* UAsTe (No. 129), neutral point defect V$_\text{U}$, 24-atom cell: GGA-PBEsol mean radial displacement of the defect's first coordination shell (positive outward) -0.040 angstrom, maximum atomic displacement in the host lattice 0.096 angstrom
* tin germanide (Sn$_5$Ge$_7$) (No. 3), neutral point defect V$_\text{Ge}$ (site 1 of 4), 24-atom cell: r²SCAN mean radial displacement of the defect's first coordination shell (positive outward) -0.268 angstrom, maximum atomic displacement in the host lattice 0.451 angstrom
* ZnAl2SnN4 (Pm), neutral Sn vacancy, 32-atom cell: r²SCAN mean radial displacement of the defect's first coordination shell (positive outward) 0.114 angstrom, maximum atomic displacement in the host lattice 0.249 angstrom
* Pb$_7$SeTe$_6$ (No. 139), neutral point defect V$_\text{Pb}$ (site 3 of 4), 28-atom cell: r²SCAN mean radial displacement of the defect's first coordination shell (positive outward) 0.012 angstrom, maximum atomic displacement in the host lattice 0.947 angstrom
* scandium indium sulfide (Sc$_6$InS$_4$) (No. 11), neutral point defect In$_\text{S}$ (site 2 of 2), 44-atom cell: r²SCAN mean radial displacement of the defect's first coordination shell (positive outward) 0.140 angstrom, maximum atomic displacement in the host lattice 0.204 angstrom
* PtSeTe (P-3m1), neutral Te-on-Se antisite (site 1 of 2), 36-atom cell: r2SCAN+D3(BJ) mean radial displacement of the defect's first coordination shell (positive outward) 0.055 angstrom, maximum atomic displacement in the host lattice 0.073 angstrom
* ordered Ga$_{0.75}$Al$_{0.25}$P$_{0.75}$Sb$_{0.25}$ (No. 160), neutral point defect V$_\text{Sb}$, 32-atom cell: r²SCAN mean radial displacement of the defect's first coordination shell (positive outward) -0.363 angstrom, maximum atomic displacement in the host lattice 0.640 angstrom
* Mg4YCu2 (R-3m), neutral Y vacancy, 28-atom cell: r²SCAN mean radial displacement of the defect's first coordination shell (positive outward) -0.330 angstrom, maximum atomic displacement in the host lattice 1.804 angstrom
* calcium magnesium selenide (CaMg$_5$Se$_6$) (No. 12), neutral point defect V$_\text{Mg}$ (site 1 of 3), 36-atom cell: r²SCAN mean radial displacement of the defect's first coordination shell (positive outward) 0.070 angstrom, maximum atomic displacement in the host lattice 0.103 angstrom
* Y-Ru-Al compound Y$_3$Ru$_2$Al$_9$ (No. 71), neutral point defect V$_\text{Al}$ (9-fold site), 42-atom cell: r²SCAN mean radial displacement of the defect's first coordination shell (positive outward) -0.009 angstrom, maximum atomic displacement in the host lattice 0.254 angstrom
* ordered Cd$_{0.5}$Hg$_{0.125}$Zn$_{0.375}$Se (No. 8), neutral point defect V$_\text{Cd}$ (site 1 of 4), 32-atom cell: r²SCAN mean radial displacement of the defect's first coordination shell (positive outward) -0.177 angstrom, maximum atomic displacement in the host lattice 0.372 angstrom
* titanium tin sulfide (TiSnS$_4$) (No. 17), neutral point defect V$_\text{Ti}$, 24-atom cell: GGA-PBEsol mean radial displacement of the defect's first coordination shell (positive outward) -0.517 angstrom, maximum atomic displacement in the host lattice 1.373 angstrom